trigonal GaAlNAs in No. 156, biaxial ε_∥ = -3%, (0001) plane / WC (remark: doubtful: it includes the strain energy of another functional's geometry) / energy relative to the unstrained cell: 12.72 meV/atom
W2MoSi6 in C2/m, +1.5% uniaxial strain along [100] / rev-vdW-DF2 / density of states within about 0.2 eV of the Fermi level: 0.101 states/eV per atom